Calculated properties

Compound  Space group  Functional  Result
glaserite-type Rb3LuV2O8  -  r2SCAN+rVV10  volume 16.8 Å³ per atom
Cd3AsI3  #38  DFT-r2SCAN  magnetic moment 0.00 μB per atom
MnInF3  #221  r2SCAN+U  volume 15.2 Å³ per atom
Na3WO4Cl  #129  DFT-PBE  computed least direct gap 4.63 eV